Computed values

rev-vdW-DF2 predicts that ordered Hf0.5Zr0.5Ge [#6] (remark: doubtful: it includes the strain energy of another functional's geometry) has a ΔH_mix relative to ZrGe (Cmcm) and HfGe (Cmcm) of -0.018 meV per atom.